Sc2Al (space group I4/mmm) was studied in HSE06, where its electronic density of states near the Fermi level (within about 0.2 eV) equals 0.732 states/eV per atom and its average vF equals 3.623 10⁵ m/s.

NiS2 (space group Pnnm) was studied in OFR2, where its electronic density of states near the Fermi level (within about 0.2 eV) equals 0.759 states/eV per atom.

Within r2SCAN, δ-Al₃Pd₂ (space group #164) (at 3 GPa) is found to have an electronic density of states near the Fermi level (within about 0.2 eV) of 0.211 states/eV per atom.

Within LDA, the Mo-Zn-Al compound MoZn₂Al (space group #123) (+3% shear strain between [100] and [001]) is found to have an electronic density of states near the Fermi level (within about 0.2 eV) of 0.646 states/eV per atom, an average vF of 3.378 10⁵ m/s, a total energy per atom referenced to zero strain of 4.247 meV per atom and a σ_shear of 3.285 GPa.